crystal, symmetry, system, theory, change in harmonic vibrational wavenumber upon ¹⁵N labeling of both ¹⁴N atoms in the defect [cm⁻¹], harmonic wavenumber shift on replacing ¹²C with ¹³C at a neighboring site 1.39 Å from the defect N atom [cm⁻¹]
4H-SiC, P63mc, "N on C's site next to interstitial N, 4H polytype, charge +1, Cs symmetry, local vibrational mode: the highest of 5, mainly a stretch of C-N", DFT (r2SCAN), -19.8, -27.0